crystal; symmetry; functional; transverse acoustic velocity v_T in polycrystalline form [km/s]; θ_D from the mean sound velocity [K]
Sn₂Ge₅C; Cmm2, no. 35; GFN1-xTB (tight binding); 1.675; 200.8